First-principles data

Task: estimate the BLYP result for the (110) surface of SrCa3Zn2 (P4mm) (5.3 Å film) (remark: doubtful: it includes the strain energy of another functional's geometry).
Answer: surface energy 0.5 J m-2